SevenNet-l3i5+D3(BJ) (machine-learned potential) run on CaCdAs (C2/m) finished: min. optical phonon freq. at Γ (imag. as negative) = 62.14 1/cm
SevenNet-0 (machine-learned potential) run on ordered Cd0.25Hg0.75S0.75Se0.25 (R3m) finished: min. optical phonon freq. at Γ (imag. as negative) = -127.9 1/cm
SevenNet-0 (machine-learned potential) run on ordered Ba0.5Sr0.5TeO4 (P-3m1) finished: min. optical phonon freq. at Γ (imag. as negative) = -64.81 1/cm
HSE run on Au5Bi (P2/m) (remark: doubtful: it relaxed to a cell whose proportions differ from the given one's by over 8%) finished: min. optical phonon freq. at Γ (imag. as negative) = 33.03 1/cm
HSE06+D3 run on CO2-III (Cmce), +0.75% biaxial strain in the (010) plane finished: min. optical phonon freq. at Γ (imag. as negative) = 54.99 1/cm
GGA-PBEsol run on Mn3Pt12Cu (P4/mmm) finished: min. optical phonon freq. at Γ (imag. as negative) = 49.79 1/cm
rVV10 run on C6H15Cl3CuN2O (Pna21) finished: min. optical phonon freq. at Γ (imag. as negative) = 32.07 1/cm
GGA-PBEsol run on AuAlSiO4 (I-4) finished: min. optical phonon freq. at Γ (imag. as negative) = -59.45 1/cm
GGA-PBEsol run on Pd4NiAuSn2 (Pmmm) finished: min. optical phonon freq. at Γ (imag. as negative) = 71.04 1/cm
LDA run on HfTa (Pm-3m), -2.25% (001) biaxial strain, out-of-plane dimension fixed finished: min. optical phonon freq. at Γ (imag. as negative) = 157.8 1/cm
PET-OMat-S (machine-learned potential) run on InIrLi2 (I4/mmm) finished: min. optical phonon freq. at Γ (imag. as negative) = 101.2 1/cm
PET-OMat-S (machine-learned potential) run on ZrIr2SiGe (I4mm) finished: min. optical phonon freq. at Γ (imag. as negative) = 29.14 1/cm